Computed values

formula & symmetry & case & method & DOS near E$_{F}$ (about ±0.4 eV) [states/eV per atom] \\
\hline
Pd$_{3}$Ni$_{5}$Ge$_{4}$ & Pm, #6 & Zn atom occupying a Pd lattice site (site 1 of 3), site fraction 1/6 & HSE06 & 0.307 \\
Ti$_{6}$ZnAs$_{2}$ & P31m, #157 & neutral As vacancy, 54-atom supercell & PBEsol & 0.881 \\